{"formula": "alpha-silicon nitride", "case": "Ar_{i}", "xc": "HSE", "nearest-neighbor Ar-N distance (charge state -2) [Å]": 2.58}